First-principles data

| Crystal | System | Method | Remark | Result |
|---|---|---|---|---|
| (Mg, Zr)-codoped wurtzite AlN (25% and 25% of cation sites, respectively) with alternating doped and undoped basal planes | Al24Mg12Zr12N48 cell at its equilibrium lattice parameters | DFT (r2SCAN) | - | static dielectric tensor component ε11 = ε22 at constant strain (3 ∥ c) 10.54; static relative permittivity εr along c at constant strain 12.58 |
| Ca/Zr co-substituted wurtzite GaN with cation-site fractions of 16.7% Ca and 16.7% Zr | (0001) film, 0% epitaxial strain, one Ga32Ca8Zr8N48 SQS supercell | DFT (r2SCAN) | not checked against measurements | static dielectric tensor component ε11 = ε22 at constant strain (3 ∥ c) 11.64; static relative permittivity εr along c at constant strain 14.63 |
| Ca/Ge co-substituted wurtzite GaN with cation-site fractions of 4.17% Ca and 4.17% Ge | cell and ions relaxed to zero stress, single Ga44Ca2Ge2N48 SQS cell | r2SCAN+rVV10 | not checked against measurements | static dielectric tensor component ε11 = ε22 at constant strain (3 ∥ c) 9.75; static relative permittivity εr along c at constant strain 10.74 |
| cation-deficient wurtzite ZnO with 2.08% of cation sites vacant to compensate Zr on 2.08% of cation sites | cell and ions relaxed to zero stress, single Zn46ZrO48 SQS cell | DFT-PBEsol | not checked against measurements | static dielectric tensor component ε11 = ε22 at constant strain (3 ∥ c) 10.07; static relative permittivity εr along c at constant strain 12.83 |
| Zn/Zr co-substituted wurtzite GaN with cation-site fractions of 8.33% Zn and 8.33% Zr | (0001) film, +2% epitaxial strain, one Ga40Zn4Zr4N48 SQS supercell | r2SCAN+rVV10 | not checked against measurements | static dielectric tensor component ε11 = ε22 at constant strain (3 ∥ c) 11.04; static relative permittivity εr along c at constant strain 13.71 |
| wurtzite GaN with Fe on 16.7% of the cation sites | stress-free, one quasi-random Ga40Fe8N48 cell | hybrid DFT (HSE06) | not checked against measurements; an electronic state is unsure | static dielectric tensor component ε11 = ε22 at constant strain (3 ∥ c) 9.95; static relative permittivity εr along c at constant strain 11.13 |
| wurtzite GaN with Ca on 8.33% of the cation sites and Ti on 8.33% of the cation sites | (0001) film at 0% biaxial strain, one quasi-random Ga40Ca4Ti4N48 cell | DFT (LDA) | not checked against measurements | static dielectric tensor component ε11 = ε22 at constant strain (3 ∥ c) 10.99; static relative permittivity εr along c at constant strain 13.39 |
| Be/Si co-substituted wurtzite GaN with cation-site fractions of 4.17% Be and 4.17% Si | cell and ions relaxed to zero stress, single Ga44Be2Si2N48 SQS cell | DFT (LDA) | not checked against measurements | static dielectric tensor component ε11 = ε22 at constant strain (3 ∥ c) 9.75; static relative permittivity εr along c at constant strain 10.75 |
| wurtzite ZnS with 33.3% Mg on the cation sublattice | cell and ions relaxed to zero stress, single Zn32Mg16S48 SQS cell | DFT-PBEsol | not checked against measurements | static dielectric tensor component ε11 = ε22 at constant strain (3 ∥ c) 8.02; static relative permittivity εr along c at constant strain 8.55; ε∞,⊥ 5.30; high-frequency relative permittivity ε∞ along c 5.41 |
| anion-substituted WZ Zn0.67Mg0.33O ([Se] = 4.17% of anions) | cell and ions relaxed to zero stress, single Zn32Mg16O46Se2 SQS cell | DFT (LDA) | not checked against measurements | static dielectric tensor component ε11 = ε22 at constant strain (3 ∥ c) 7.95; static relative permittivity εr along c at constant strain 9.09 |
| wurtzite ZnS with 50% Cd on the cation sublattice | cell and ions relaxed to zero stress, single Zn24Cd24S48 SQS cell | r2SCAN+rVV10 | not checked against measurements | static dielectric tensor component ε11 = ε22 at constant strain (3 ∥ c) 8.58; static relative permittivity εr along c at constant strain 9.09; ε∞,⊥ 5.46; high-frequency relative permittivity ε∞ along c 5.56 |